Calculated properties

compound & symmetry & case & theory & remark & result \\
\hline
alpha-Al2O3 & - & As_O center & r2SCAN with HSE06 band edges & an unsure finite-size correction; the host's gap may be too narrow; this method missed its lab check & E(5+/4+) - E_VBM 2.28 eV; E_CBM - E(5+/4+) 5.83 eV; E(4+/3+) - E_VBM 3.10 eV; E_CBM - E(4+/3+) 5.01 eV \\
α-GaN & - & (Mn_Ga + As_N) complex, minimum-energy configuration at every charge state & r2SCAN & not checked against measurements & E(+/0) - E_VBM 1.04 eV; pressure dependence of the (+1/0) level above E_V, d(E_T − E_V)/dP 8 meV/GPa; pressure coefficient of the depth of the (+1/0) charge transition level below the conduction band edge 27 meV/GPa \\
monoclinic HfO2 & P21/c & (Ti_Hf + Mg_Hf) complex, total magnetic moment 0 μB for q = -2 and 1 μB for q = -3 & r2SCAN & the pair isn't bound at some charges; this method missed its lab check & E(2−/3−) - E_VBM 3.91 eV; E_CBM - E(2−/3−) 0.67 eV \\
ZrSiO4 & I41/amd & (Y_Zr + F_O) complex, minimum-energy configuration at every charge state & HSE06 & not checked against measurements & E(+/0) - E_VBM 0.02 eV; pressure dependence of the (+1/0) level above E_V, d(E_T − E_V)/dP -7 meV/GPa; pressure coefficient of the depth of the (+1/0) charge transition level below the conduction band edge 34 meV/GPa \\
zinc-blende CdTe & F-43m & B_Cd center & DD-RSH-CAM + a hydrogenic model with r2SCAN's band mass & spin-orbit coupling matters here, and is left out; this method missed its lab check & E(+/0) - E_VBM 1.95 eV; E_CBM - E(+/0) 0.01 eV \\
LiNbO3-type LiTaO3 & - & Pb_Ta center & HSE06 & spin-orbit coupling matters here, and is left out; the host's gap is unsure; not checked against measurements & E(3+/−) - E_VBM 1.24 eV; E_CBM - E(3+/−) 4.19 eV; E(−/3−) - E_VBM 3.84 eV; E_CBM - E(−/3−) 1.59 eV \\
ferroelectric LiNbO3 & R3c & interstitial Cl & HSE06 & a lower state may be missing; the guest may have taken a host atom's site; an unsure finite-size correction; the host's gap is unsure; this method missed its lab check & E(5+/3+) - E_VBM 1.58 eV; E_CBM - E(5+/3+) 3.55 eV \\
P_W point defect in suspended monolayer 2H-WSe2 & - & - & dielectric-dependent range-separated hybrid r2SCAN & such values missed their lab check & E(+/0) - E_VBM 0.44 eV; E_CBM - E(+/0) 2.13 eV; position of the +1/0 defect transition level relative to E_vac -5.32 eV; E(0/−) - E_VBM 1.33 eV; E_CBM - E(0/−) 1.25 eV; position of the 0/-1 defect transition level relative to E_vac -4.44 eV \\